First-principles data

crystal, symmetry, system, functional, density of electronic states g(E) within roughly 0.4 eV on either side of the Fermi level [states/eV per atom]
LaZnSi, "I-4m2, no. 119", "neutral zinc vacancy (VZn), supercell size: 30 atoms", r²SCAN, 0.529